[LAK on r²SCAN geometries] amorphous In-Ga oxide (In:Ga = 2:1), O atom (bonded to 3 In and 1 Ga; 3.65 Å from the defect) at an O vacancy holding one H (charge +1; as H on metal; the missing O was bonded to 4 In; nearest metals In at 2.0 Å, In at 2.3 Å, In at 2.4 Å, In at 2.5 Å and In at 3.3 Å) (remark: such values missed their lab check; a learned potential made the glass; includes a lasting rearrangement of the glass): quadrupole coupling C_Q of ¹⁷O = -2.42 MHz
[HSE06 on r²SCAN+rVV10 geometries] nonpolar Pbcn phase of ZrO2 with 6.25% cation-site Y and 3.12% anion-site Cl substitution, stress-free, one quasi-random Zr30Y2O62Cl2 cell (remark: not checked against measurements): energy relative to the polar Pca21 phase = 18.3 meV per formula unit
[HSE06 on r²SCAN geometries] amorphous oxide with a metal composition of In:Ga:Zn = 1:3:6, Zn atom (bonded to 4 O at 1.95 to 2.02 Å), defect-free, quenched sample 5 (remark: such values missed their lab check; a learned potential made the glass): quadrupole coupling C_Q of ⁶⁷Zn = 19.9 MHz
[HSE06] C-type yttria, point defect Al_{Y}, charge -1, spin 1/2, on the Y site with 6 O at a mean 2.28 Å, about C1 symmetry, nucleus: O with 4 Y at 2.21 to 2.37 Å, 2.37 Å from the atom with the most spin: net p spin on the atom (in its PAW sphere) = 0.011 electrons
[r2SCAN] amorphous ternary oxide containing indium and zinc in a mole ratio of 1 to 3, Zn atom (bonded to 4 O; to 5 O without the defect; 2.28 Å from the defect) at an O vacancy (charge +2; the missing O was bonded to 1 In and 3 Zn; nearest metals Zn at 2.3 Å, In at 2.3 Å, Zn at 2.6 Å, Zn at 2.7 Å and Zn at 2.7 Å) (remark: not checked against measurements; a learned potential made the glass; without the cell's charged background, about 0.2 eV higher per unit of positive charge; with the core hole its sign may differ): initial-state Zn 1s binding-energy shift (relative to its element's mean in the defect-free film) = -0.07 eV, initial-state Zn 1s binding-energy shift (relative to the same atom without the defect) = 0.41 eV
[HSE06] bixbyite indium(III) oxide [Ia-3, no. 206], point defect Pd_{In}, on the In site with 6 O neighbours at a mean 2.18 Å, net spin 0 μB at charge +1 and 1 μB at charge 0 (remark: the host also self-traps holes; such values missed their lab check): emission width at 0 K (hole capture at charge 0) = 0.52 eV
[ωB97M-V/SMD//B3LYP-D4] breaking of the Si–O bond in the SiO2 model compound Si(OSiH3)F2-OSiH3 by ethanoic acid under aqueous conditions, 3 further explicit waters, etchant at 1 mol/L, associative path (remark: this method missed its lab check): Gibbs energy of the intermediate relative to the separated reactants (adduct, 25 °C) = 41.2 kJ/mol
[LC-ωPBE-D3(BJ)/SMD//B3LYP-D4] the aqueous oxidation of the Si-H bond of SiH2(GeH3)-H (a cluster model of SiGe) by peracetic acid with HF, 3 further explicit waters, etchant at 1 mol/L, its parts already together, multistep oxidation (remark: this method missed its lab check): Gibbs energy of the reactant complex relative to the separated reactants (25 °C) = 23.2 kJ/mol, Gibbs energy of the intermediate relative to the separated reactants (adduct, 25 °C) = 103.6 kJ/mol, Gibbs energy of the second transition state relative to the separated reactants (H-O forms, Si-H breaks and O-O breaks, 25 °C) = 158.2 kJ/mol, Gibbs energy of the product complex relative to the separated reactants (25 °C) = -400.1 kJ/mol